DFT results

| crystal | symmetry | system | theory | volume per atom [Å³ per atom] |
|---|---|---|---|---|
| orthorhombic V-Ni-Pt-Pd compound V2Ni2PtPd | Pmm2 | (100) in-plane biaxial strain of -0.5% | WC | 12.6 |